Calculated properties

We ran r²SCAN on Pd5ZnP in P4/mmm and found that its average on-site force constant of Pd is 144 N/m, its average on-site force constant of Zn is 64 N/m and its average on-site force constant of P is 153 N/m. We ran r2SCAN+rVV10 on Ba2AgBi in Fm-3m and found that its average on-site force constant of Ba is 44 N/m, its average on-site force constant of Ag is 15 N/m and its average on-site force constant of Bi is 56 N/m. We ran r2SCAN+rVV10 on Cs2Au2SnS4 in Fddd and found that its average on-site force constant of Cs is 27 N/m, its average on-site force constant of Au is 128 N/m, its average on-site force constant of Sn is 223 N/m and its average on-site force constant of S is 131 N/m. We ran r2SCAN+U on Ba2CrTaO6 in P63/mmc and found that its average on-site force constant of Ba is 114 N/m, its average on-site force constant of Cr is 350 N/m, its average on-site force constant of Ta is 485 N/m and its average on-site force constant of O is 192 N/m. When Na3Li3Cr2F12 in Ia-3d is calculated with r2SCAN+U, the average on-site force constant of Na is 45 N/m, the average on-site force constant of Li is 93 N/m, the average on-site force constant of Cr is 481 N/m and the average on-site force constant of F is 125 N/m. When Ga5P3Se2S in Pmm2 is calculated with r²SCAN, the average on-site force constant of Ga is 169 N/m, the average on-site force constant of P is 205 N/m, the average on-site force constant of Se is 136 N/m and the average on-site force constant of S is 140 N/m. We ran r2SCAN+U on LuWO4 in P2/c and found that its average on-site force constant of Lu is 219 N/m, its average on-site force constant of W is 576 N/m and its average on-site force constant of O is 233 N/m. When FeMo2O8(O2) in P-1 is calculated with r2SCAN+rVV10, the average on-site force constant of Fe is 252 N/m, the average on-site force constant of Mo is 701 N/m and the average on-site force constant of O is 272 N/m.